Q: What does DFT-r2SCAN give for the (010) facet of Zr<sub>3</sub>RuO (space group Cmcm) (outermost layer a half-occupied layer of O, subsurface Zr)?
A: The WF is 3.68 eV.

Task: estimate the DFT-r2SCAN result for the (101) facet of BaFeNiAs<sub>2</sub> (space group I-4m2) (outermost layer a half-occupied layer of Ba, subsurface Ni).
Answer: WF 2.47 eV

Q: What does DFT-r2SCAN give for the (10-11) facet of YHf<sub>2</sub>N<sub>3</sub> (space group P-3m1) (outermost layer a half-occupied layer of Y, subsurface N)?
A: The WF is 2.54 eV.

As measured, Ca (Fm-3m) has a work function of 2.87 eV (photoelectric).
Task: estimate the DFT-r2SCAN result for the (211) facet of bcc calcium (outermost layer a half-occupied layer of Ca, subsurface Ca).
Answer: WF 2.81 eV

Task: estimate the DFT-r2SCAN result for the (001) facet of tetragonal copper(II) chromite (space group I4<sub>1</sub>/amd) (outermost layer Cu, subsurface Cr<sub>2</sub>O<sub>4</sub>).
Answer: WF 4.42 eV

Task: estimate the DFT-r2SCAN result for the (100) facet of MnAl<sub>10</sub> (space group Fd-3m) (outermost layer 4 Al, subsurface Al).
Answer: WF 4.25 eV

Task: estimate the DFT-r2SCAN result for the (010) surface of LaPdIn4 (space group Cmcm) (ending in In over La).
Answer: WF 3.88 eV

Q: What does DFT-r2SCAN give for the (010) facet of BaSrAuGe<sub>2</sub>Si (space group Fmmm) (outermost layer a half-occupied layer of BaSr, subsurface AuGe<sub>2</sub>Si)?
A: The WF is 1.89 eV.

Task: estimate the DFT-r2SCAN result for the (001) facet of Nb<sub>6</sub>MoMn (space group I4/mmm) (outermost layer 2 Nb, subsurface 2 Nb and MoMn).
Answer: WF 3.72 eV

Q: What does DFT-r2SCAN give for the (011) facet of SrMo<sub>6</sub>Se<sub>4</sub>S<sub>4</sub> (space group P1) (outermost layer S, subsurface a half-occupied layer of Se and Mo)?
A: The WF is 5.17 eV.

Task: estimate the r2SCAN+rVV10 result for the (01-11) surface of Bi2Se (space group P-3m1) (ending in Se over Bi).
Answer: WF 4.10 eV

Q: What does DFT-r2SCAN give for the (001) facet of CaLaMgZn (space group P4mm) (outermost layer Mg, subsurface La)?
A: The WF is 3.24 eV.